theta-Al2O3 in C2/m, silicon atom occupying an aluminum lattice site, charge 0, spin 1/2, on the Al site with 4 O at a mean 1.77 Å, about C1 symmetry, nucleus: Al with 6 O at 1.86 to 2.00 Å, 3.29 Å from the atom with the most spin / PBEsol on HSE06 geometries (remark: this charge is never the stable one) / ²⁷Al quadrupolar coupling constant 2.61 MHz / ∫(ρ↑ − ρ↓) dV over the atom's Voronoi cell 0.012 electrons
wurtzite AlN in P63mc, complex of a silicon atom occupying an aluminum lattice site and interstitial nitrogen, charge -1, spin 1/2, about C1 symmetry, nucleus: Al with 4 N at 1.86 to 1.90 Å, 4.98 Å from the atom with the most spin / r2SCAN on HSE06 geometries (remark: this charge is never the stable one) / ²⁷Al quadrupolar coupling constant 2.75 MHz / ∫(ρ↑ − ρ↓) dV over the atom's Voronoi cell 0.007 electrons